r2SCAN meta-GGA predicts that LaTaN2 (lanthanum tantalum nitride) (space group R-3m) has an absorptive part of the interband relative permittivity at 3 eV of 3.8 and an absorptive part of the interband relative permittivity at 5 eV of 4.7. r2SCAN meta-GGA gives intermetallic Ag9InAl2 (space group P4/mmm) an absorptive part of the interband relative permittivity at 3 eV of 6.4 and an absorptive part of the interband relative permittivity at 5 eV of 4.1. r2SCAN meta-GGA gives Ti3Ni2Rh (space group P4/mmm) an absorptive part of the interband relative permittivity at 3 eV of 23 and an absorptive part of the interband relative permittivity at 5 eV of 12. r2SCAN meta-GGA predicts that PdPt3Ga2 (space group Pmc21) has an absorptive part of the interband relative permittivity at 3 eV of 12 and an absorptive part of the interband relative permittivity at 5 eV of 7.0. r2SCAN meta-GGA gives Ta6CaC3S6 (space group C2/m) an absorptive part of the interband relative permittivity at 3 eV of 9.6 and an absorptive part of the interband relative permittivity at 5 eV of 10. r2SCAN meta-GGA gives Ca2MgPd3Sb4 (calcium magnesium palladium antimonide) (space group P-4m2) an absorptive part of the interband relative permittivity at 0.5 eV of 55, an absorptive part of the interband relative permittivity at 0.75 eV of 31, an absorptive part of the interband relative permittivity at 1 eV of 20, an absorptive part of the interband relative permittivity at 1.25 eV of 15, an absorptive part of the interband relative permittivity at 1.5 eV of 9.6 and an absorptive part of the interband relative permittivity at 2 eV of 7.5. r2SCAN meta-GGA gives BaRu2Sn2B (barium ruthenium tin boride) (space group P4/mmm) an absorptive part of the interband relative permittivity at 0.5 eV of 9.5, an absorptive part of the interband relative permittivity at 0.75 eV of 21, an absorptive part of the interband relative permittivity at 1 eV of 22, an absorptive part of the interband relative permittivity at 1.25 eV of 16, an absorptive part of the interband relative permittivity at 1.5 eV of 19 and an absorptive part of the interband relative permittivity at 2 eV of 15. r2SCAN meta-GGA gives intermetallic Ba2Mg2Zn3 (space group C2/m) an absorptive part of the interband relative permittivity at 0.5 eV of 77, an absorptive part of the interband relative permittivity at 0.75 eV of 69, an absorptive part of the interband relative permittivity at 1 eV of 44, an absorptive part of the interband relative permittivity at 1.25 eV of 30, an absorptive part of the interband relative permittivity at 1.5 eV of 23 and an absorptive part of the interband relative permittivity at 2 eV of 17. r2SCAN meta-GGA predicts that intermetallic Ag7Zn5 (space group C2/m) has an absorptive part of the interband relative permittivity at 3 eV of 6.5 and an absorptive part of the interband relative permittivity at 5 eV of 3.3. r2SCAN meta-GGA gives CaYPd5As2 (calcium yttrium palladium arsenide) (space group P4/mmm) an absorptive part of the interband relative permittivity at 0.5 eV of 64, an absorptive part of the interband relative permittivity at 0.75 eV of 38, an absorptive part of the interband relative permittivity at 1 eV of 37, an absorptive part of the interband relative permittivity at 1.25 eV of 35, an absorptive part of the interband relative permittivity at 1.5 eV of 29 and an absorptive part of the interband relative permittivity at 2 eV of 17. r2SCAN meta-GGA gives Au4BiSb (gold bismuth antimonide) (space group F-43m) an absorptive part of the interband relative permittivity at 3 eV of 28 and an absorptive part of the interband relative permittivity at 5 eV of 6.1. r2SCAN meta-GGA gives Mg5Pd6As (space group Cmmm) an absorptive part of the interband relative permittivity at 3 eV of 8.3 and an absorptive part of the interband relative permittivity at 5 eV of 5.6. r2SCAN meta-GGA predicts that NiPdSe3 (nickel palladium selenide) (space group P21/m) has an absorptive part of the interband relative permittivity at 0.5 eV of 17, an absorptive part of the interband relative permittivity at 0.75 eV of 22, an absorptive part of the interband relative permittivity at 1 eV of 40, an absorptive part of the interband relative permittivity at 1.25 eV of 29, an absorptive part of the interband relative permittivity at 1.5 eV of 18 and an absorptive part of the interband relative permittivity at 2 eV of 18. r2SCAN meta-GGA gives intermetallic Y3RuZn2 (space group Cmmm) an absorptive part of the interband relative permittivity at 3 eV of 11 and an absorptive part of the interband relative permittivity at 5 eV of 8.5. r2SCAN meta-GGA predicts that intermetallic Zn4Ga (space group C2/m) has an absorptive part of the interband relative permittivity at 3 eV of 16 and an absorptive part of the interband relative permittivity at 5 eV of 2.0. r2SCAN meta-GGA predicts that intermetallic Ta3Mo2Ir (space group Cmmm) has an absorptive part of the interband relative permittivity at 0.5 eV of 55, an absorptive part of the interband relative permittivity at 0.75 eV of 40, an absorptive part of the interband relative permittivity at 1 eV of 41, an absorptive part of the interband relative permittivity at 1.25 eV of 40, an absorptive part of the interband relative permittivity at 1.5 eV of 37 and an absorptive part of the interband relative permittivity at 2 eV of 39. r2SCAN+rVV10 gives In3TeSe3 (space group R-3) an absorptive part of the interband relative permittivity at 3 eV of 8.6 and an absorptive part of the interband relative permittivity at 5 eV of 7.1. r2SCAN meta-GGA gives intermetallic CaLa2Y2 (space group R-3m) an absorptive part of the interband relative permittivity at 3 eV of 7.9 and an absorptive part of the interband relative permittivity at 5 eV of 2.3. r2SCAN meta-GGA gives Ca2Au4In3 (space group Cmce) an absorptive part of the interband relative permittivity at 0.5 eV of 120, an absorptive part of the interband relative permittivity at 0.75 eV of 71, an absorptive part of the interband relative permittivity at 1 eV of 52, an absorptive part of the interband relative permittivity at 1.25 eV of 34, an absorptive part of the interband relative permittivity at 1.5 eV of 24 and an absorptive part of the interband relative permittivity at 2 eV of 14. r2SCAN meta-GGA gives intermetallic SrPd2 (space group P63/mmc) an absorptive part of the interband relative permittivity at 3 eV of 12 and an absorptive part of the interband relative permittivity at 5 eV of 5.3. r2SCAN+U+rVV10 gives Rb2LiNiCl6 (rubidium lithium nickel chloride) (space group P-3m1) an absorptive part of the interband relative permittivity at 0.5 eV of 3.9, an absorptive part of the interband relative permittivity at 0.75 eV of 6.2, an absorptive part of the interband relative permittivity at 1 eV of 1.5, an absorptive part of the interband relative permittivity at 1.25 eV of 0.47, an absorptive part of the interband relative permittivity at 1.5 eV of 0.23 and an absorptive part of the interband relative permittivity at 2 eV of 0.32. r2SCAN meta-GGA predicts that intermetallic Sc4ZrRh5 (space group P4/mmm) has an absorptive part of the interband relative permittivity at 3 eV of 7.1 and an absorptive part of the interband relative permittivity at 5 eV of 13. r2SCAN meta-GGA gives intermetallic Ti5Re4Ga (space group P4/mmm) an absorptive part of the interband relative permittivity at 0.5 eV of 59, an absorptive part of the interband relative permittivity at 0.75 eV of 44, an absorptive part of the interband relative permittivity at 1 eV of 35, an absorptive part of the interband relative permittivity at 1.25 eV of 18, an absorptive part of the interband relative permittivity at 1.5 eV of 17 and an absorptive part of the interband relative permittivity at 2 eV of 23. r2SCAN meta-GGA gives NiV4GeC2 (space group P-6m2) an absorptive part of the interband relative permittivity at 0.5 eV of 76, an absorptive part of the interband relative permittivity at 0.75 eV of 54, an absorptive part of the interband relative permittivity at 1 eV of 50, an absorptive part of the interband relative permittivity at 1.25 eV of 46, an absorptive part of the interband relative permittivity at 1.5 eV of 34 and an absorptive part of the interband relative permittivity at 2 eV of 23. r2SCAN meta-GGA predicts that Ni4CuSi (space group C2/m) has an absorptive part of the interband relative permittivity at 3 eV of 10 and an absorptive part of the interband relative permittivity at 5 eV of 5.8. r2SCAN meta-GGA predicts that intermetallic CuAuAl2 (space group Pmm2) has an absorptive part of the interband relative permittivity at 0.5 eV of 52, an absorptive part of the interband relative permittivity at 0.75 eV of 54, an absorptive part of the interband relative permittivity at 1 eV of 52, an absorptive part of the interband relative permittivity at 1.25 eV of 56, an absorptive part of the interband relative permittivity at 1.5 eV of 40 and an absorptive part of the interband relative permittivity at 2 eV of 25. r2SCAN meta-GGA gives intermetallic Sc2ZnGa8 (space group P4/mmm) an absorptive part of the interband relative permittivity at 0.5 eV of 133, an absorptive part of the interband relative permittivity at 0.75 eV of 66, an absorptive part of the interband relative permittivity at 1 eV of 53, an absorptive part of the interband relative permittivity at 1.25 eV of 49, an absorptive part of the interband relative permittivity at 1.5 eV of 39 and an absorptive part of the interband relative permittivity at 2 eV of 32. r2SCAN meta-GGA predicts that Co3ZnAl2 (space group P4/mmm) has an absorptive part of the interband relative permittivity at 3 eV of 9.7 and an absorptive part of the interband relative permittivity at 5 eV of 11. r2SCAN meta-GGA gives Nb2VGe2 (space group P4/mbm) an absorptive part of the interband relative permittivity at 3 eV of 14 and an absorptive part of the interband relative permittivity at 5 eV of 12. r2SCAN meta-GGA gives Ca2Pd4InGe3 (calcium palladium indium germanide) (space group P-4m2) an absorptive part of the interband relative permittivity at 0.5 eV of 93, an absorptive part of the interband relative permittivity at 0.75 eV of 60, an absorptive part of the interband relative permittivity at 1 eV of 28, an absorptive part of the interband relative permittivity at 1.25 eV of 22, an absorptive part of the interband relative permittivity at 1.5 eV of 18 and an absorptive part of the interband relative permittivity at 2 eV of 12. r2SCAN meta-GGA gives Fe2RuSi (iron ruthenium silicide) (space group Pmmm) an absorptive part of the interband relative permittivity at 0.5 eV of 44, an absorptive part of the interband relative permittivity at 0.75 eV of 31, an absorptive part of the interband relative permittivity at 1 eV of 31, an absorptive part of the interband relative permittivity at 1.25 eV of 36, an absorptive part of the interband relative permittivity at 1.5 eV of 32 and an absorptive part of the interband relative permittivity at 2 eV of 30. r2SCAN meta-GGA predicts that intermetallic Sr2Pt3Zn4Sn (space group P-4m2) has an absorptive part of the interband relative permittivity at 0.5 eV of 80, an absorptive part of the interband relative permittivity at 0.75 eV of 37, an absorptive part of the interband relative permittivity at 1 eV of 34, an absorptive part of the interband relative permittivity at 1.25 eV of 22, an absorptive part of the interband relative permittivity at 1.5 eV of 22 and an absorptive part of the interband relative permittivity at 2 eV of 19.